Q: What does HSEsol give for tetragonal Cu2GaBO4 [#82]?
A: The formation energy per atom is -1.53 eV/atom.

Task: estimate the r²SCAN result for the (10-12) surface of δ-WN [P-6m2].
Answer: surface energy γ 1.31 J m⁻²

Task: estimate the r²SCAN result for monoclinic Mn16Rh15AgSi16 [#8].
Answer: K_0 154 GPa

Q: What does r2SCAN+rVV10 give for orthorhombic Zr3TlS [#63]?
A: The K_0 is 123 GPa.

Task: estimate the HSE06 result for BaCa2(CO3)2F2 [Cmcm].
Answer: calculated minimum direct band gap 6.83 eV and calculated SOC-corrected band gap 6.76 eV

Q: What does r²SCAN give for rhombohedral MnPt7N16 [#148]?
A: The K_0 is 303 GPa.

Task: estimate the r²SCAN result for a (100)-oriented surface of tetragonal Pd5AgP [#123].
Answer: surface energy γ 1.43 J m⁻²

Q: What does r²SCAN give for the (211) surface of YMgRhIn3 [Pmma]?
A: The adsorption energy of the undissociated CH4 molecule with the r²SCAN meta-GGA is -0.23 eV.